Q: What does r2SCAN+SOC give for the (010) surface of Ti2TaMo6 (C2/m) (19.8 Å film)?
A: The calculated energy gap is 0.00 eV.

Q: What does evGW0@PBEsol give for Sr₅Pb₃O₈ (Imm2, no. 44)?
A: The calculated energy gap is 2.20 eV.

Q: What does HSE06 give for BaCa3Se4 (P4/mmm)?
A: The calculated energy gap is 2.84 eV.

Q: What does HISS give for the V₄W₃Cr (110) surface (P4/mmm, no. 123) (10.7 Å thick layer)?
A: The calculated energy gap is 0.00 eV.

Q: What does HSE06 give for Ga₆PSb₃As₂ (C2, no. 5)?
A: The calculated energy gap is 0.67 eV.

Q: What does HSE03 give for LiLaSn₂ (Cmcm, no. 63)?
A: The calculated energy gap is 0.00 eV.

Task: estimate the r2SCAN result for the FeCo₇ (11-20) surface (P-6m2, no. 187) (4.9 Å thick layer).
Answer: calculated energy gap 0.00 eV

Q: What does SG4 give for the Ba₂TiS₃Se (010) surface (Immm, no. 71) (12.2 Å thick layer)?
A: The calculated energy gap is 0.15 eV.